First-principles data

Compound & Symmetry & Case & measured & Theory & Result \\
\hline
CoZn & P4/mmm & - & - & r2SCAN & calculated density 8.56 g/cm^3; formation energy with respect to competing phases 70 meV per atom; crystal binding energy relative to isolated atoms 3.07 eV per atom; density of states at the Fermi level 0.57 per eV per atom \\
Ni3SiO5 & R-3m & - & - & r2SCAN+U & calculated density 5.59 g/cm^3; formation energy with respect to competing phases 0 meV per atom \\
Cs4CuSb3 & P21 & - & - & r2SCAN & calculated density 4.38 g/cm^3; formation energy with respect to competing phases 41 meV per atom; crystal binding energy relative to isolated atoms 2.27 eV per atom \\
Li₂Mn₂GaTe₅ & P2₁ & - & - & r2SCAN & calculated density 4.51 g/cm^3; formation energy with respect to competing phases 68 meV per atom; crystal binding energy relative to isolated atoms 3.03 eV per atom; density of states at the Fermi level 0.30 per eV per atom \\
PbSnTe₂ & P4/mmm & - & - & r2SCAN+rVV10 & calculated density 7.31 g/cm^3; formation energy with respect to competing phases 8 meV per atom; crystal binding energy relative to isolated atoms 3.27 eV per atom \\
W₄CrFePtCu & Pbcm & - & - & r2SCAN & calculated density 15.59 g/cm^3; formation energy with respect to competing phases 135 meV per atom; crystal binding energy relative to isolated atoms 6.19 eV per atom; density of states at the Fermi level 0.56 per eV per atom \\
Ca4HfAs4 & R3 & - & - & r2SCAN & calculated density 4.77 g/cm^3; formation energy with respect to competing phases 105 meV per atom; crystal binding energy relative to isolated atoms 4.17 eV per atom \\
Al₂RhSe₅ & C2/m & - & - & r2SCAN & calculated density 5.15 g/cm^3; formation energy with respect to competing phases 30 meV per atom; crystal binding energy relative to isolated atoms 3.95 eV per atom \\
Hf₂V₅Ni₃ & P2/m & - & - & r2SCAN & calculated density 9.33 g/cm^3; formation energy with respect to competing phases 131 meV per atom; crystal binding energy relative to isolated atoms 5.14 eV per atom; density of states at the Fermi level 0.96 per eV per atom \\
Th₅Be₃Si₃ & Amm2 & - & - & r2SCAN & calculated density 8.77 g/cm^3; formation energy with respect to competing phases 51 meV per atom; crystal binding energy relative to isolated atoms 5.52 eV per atom; density of states at the Fermi level 0.50 per eV per atom \\
SnReCl₆ & P3̄1c & - & - & r2SCAN+rVV10 & calculated density 3.79 g/cm^3; formation energy with respect to competing phases 45 meV per atom; crystal binding energy relative to isolated atoms 3.43 eV per atom \\
K₃DyF₆ & P3m1 & - & - & r2SCAN & calculated density 3.14 g/cm^3; formation energy with respect to competing phases 148 meV per atom \\
KSr₂Ni₂O₆ & C2 & - & - & r2SCAN+U & calculated density 5.05 g/cm^3; formation energy with respect to competing phases 54 meV per atom \\
FeIn₄SbO₁₀ & Pm & - & - & r2SCAN+U & calculated density 6.82 g/cm^3; formation energy with respect to competing phases 67 meV per atom \\
Bi2O3 & P42 & - & Bi2O3 (P21/c): cohesive energy 3.61 eV per atom (heats of formation); Bi2O3 (α (bismite), P21/c): density 9.371 g/cm³ (298 K, X-ray density) & r2SCAN & calculated density 6.86 g/cm^3; formation energy with respect to competing phases 108 meV per atom; crystal binding energy relative to isolated atoms 3.79 eV per atom \\
HfWRu & P4mm & - & - & r2SCAN & calculated density 15.50 g/cm^3; formation energy with respect to competing phases 113 meV per atom; crystal binding energy relative to isolated atoms 7.34 eV per atom; density of states at the Fermi level 0.33 per eV per atom \\
half-Heusler HfIrAs & F4̄3m & - & - & r2SCAN & calculated density 13.10 g/cm^3; formation energy with respect to competing phases -53 meV per atom; crystal binding energy relative to isolated atoms 6.48 eV per atom; density of states at the Fermi level 0.00 per eV per atom \\
ZrCoNi2P & I-4m2 & - & - & r2SCAN+rVV10 & calculated density 7.98 g/cm^3; formation energy with respect to competing phases 133 meV per atom; crystal binding energy relative to isolated atoms 5.51 eV per atom; density of states at the Fermi level 0.54 per eV per atom \\
NiIn2Sb3 & P2 & - & - & r2SCAN+rVV10 & calculated density 6.33 g/cm^3; formation energy with respect to competing phases 44 meV per atom; crystal binding energy relative to isolated atoms 3.28 eV per atom; density of states at the Fermi level 0.22 per eV per atom \\
Y₂Si & P6̄2m & - & - & r2SCAN & calculated density 4.48 g/cm^3; formation energy with respect to competing phases 35 meV per atom; crystal binding energy relative to isolated atoms 4.97 eV per atom; density of states at the Fermi level 0.35 per eV per atom \\
MoN (molybdenum mononitride) & P2₁2₁2 & non-spin-polarized & MoN (hexagonal): density 9.18 g/cm³ (theoretical density) & r2SCAN & calculated density 8.25 g/cm^3; crystal binding energy relative to isolated atoms 5.65 eV per atom; density of states at the Fermi level 0.333 per eV per atom \\
GaMo₂O₆ & Pc & - & - & r2SCAN+U & calculated density 6.05 g/cm^3; formation energy with respect to competing phases 19 meV per atom \\
LiTlCd3Zn7Co2S13 & Cm & - & - & r2SCAN & calculated density 4.56 g/cm^3; crystal binding energy relative to isolated atoms 3.23 eV per atom \\
SnSiF & P1̄ & - & - & r2SCAN+rVV10 & calculated density 4.18 g/cm^3; formation energy with respect to competing phases 95 meV per atom; crystal binding energy relative to isolated atoms 4.38 eV per atom; density of states at the Fermi level 0.10 per eV per atom \\